[DFT (r2SCAN)] Ga2SiO5 [Cmcm, #63]: formation energy = -2.34 eV per atom